Computed values

We ran HSE06-D3(BJ) on r2SCAN+rVV10 geometries on a SnSSe (Se-Sn-S from the bottom) on ZrS₂ bilayer with the top layer displaced halfway from the AbC AcB toward the AbC BaC stacking (stacking order: bottom → top, anions: uppercase, in-plane lattices: strained to match) (remark: not checked against measurements; sensitive to the layer spacing, which this method didn't relax) and found that its energy relative to AbC AcB stacking is 30.16 meV per unit cell. When SnSSe (S-Sn-Se upward) on ZrSe₂, AbC BaC stacked heterobilayer (stacking order: bottom → top, anions: uppercase, in-plane lattices: strained to match) is calculated with r2SCAN+rVV10 (remark: not checked against measurements), the energy relative to AbC AcB stacking is 10.30 meV per unit cell, the interlayer spacing between the facing atomic planes is 3.117 Å, the electrostatic potential step (vacuum above minus below) is 208.1 mV, the interlayer shear mode of rigid layers is 13.7 cm-1, the interlayer breathing mode of rigid layers is 29.5 cm-1 and the electron transfer from the lower layer to the upper is 3.17 ×10¹² cm⁻². When ZrSSe (S-Zr-Se upward) on HfSe₂, AbC BaC stacked heterobilayer (stacking order: bottom → top, anions: uppercase, in-plane lattices: strained to match) is calculated with rev-vdW-DF2 (remark: not checked against measurements; sensitive to the choice of valence shells), the energy relative to AbC AcB stacking is -3.80 meV per unit cell and the interlayer spacing between the facing atomic planes is 3.048 Å. We ran optB86b-vdW on a PtSe₂-supported ZrSSe layer (Se-Zr-S bottom to top) in AbC CbA registry (stacking order: bottom → top, anions: uppercase, in-plane lattices: strained to match) (remark: not checked against measurements; sensitive to the choice of valence shells) and found that its energy relative to AbC AcB stacking is 77.23 meV per unit cell and its interlayer spacing between the facing atomic planes is 3.641 Å. We ran r2SCAN+rVV10 on an antiparallel bilayer of MgCl2 on HfS2 with its upper layer shifted 7/12 of the cell's long diagonal from AbC CbA stacking (lateral sites named A, B, C from below, anions in upper case, cations in lower case, layers strained to a common in-plane lattice, AbC AcB at 1/3) (remark: not checked against measurements) and found that its energy relative to AbC AcB stacking is 11.11 meV per unit cell, its interlayer spacing between the facing atomic planes is 3.195 Å and its electrostatic potential step (vacuum above minus below) is 73.5 mV. When a bilayer of BiTeCl (Cl-Bi-Te from the bottom) on BiTeCl (Te-Bi-Cl from the bottom) in AbC CbA stacking (registry given bottom first, anions in caps) is calculated with optB86b-vdW (remark: not checked against measurements; sensitive to the choice of valence shells), the energy relative to AbC AcB stacking is 98.16 meV per unit cell and the interlayer spacing between the facing atomic planes is 3.556 Å.